Calculated properties

Within DFT-HSE06, oxygen interstitial close to the amorphous Al2O3/amorphous InGa3Zn2O8 interface (d = 2.9 Å from interface 2 into a-Al2O3, bonding: 4 Al (q = +2), 3 Al (q = -2)) (remark: one site in one model; a metastable level; the glass itself may hold the carrier; this method missed its lab check; includes rebonding) is found to have an ε_vert(-1→0) − E_VBM(a-InGa3Zn2O8) of 0.11 eV, an energy gained by relaxing the defect in charge state 0 from the geometry of charge state -1 of 1.98 eV and a mass-weighted distortion ΔQ (0/-1) of 13.1 amu^½ Å.
Within DFT-HSE06, oxygen vacancy near the a-HfO2/a-InGa3Zn2O8 interface (distance to interface 1 = 2.0 Å, in a-HfO2, nearest neighbors 3 × Hf, 1 × Zn) (remark: one site in one model; one charge is only metastable; a charge may be bound only by the small cell; this method missed its lab check; includes rebonding) is found to have an ε_vert(0→+1) − E_VBM(a-InGa3Zn2O8) of 2.75 eV, an energy gained by relaxing the defect in charge state +1 from the geometry of charge state 0 of 1.31 eV and a mass-weighted distortion ΔQ (+1/0) of 10.5 amu^½ Å.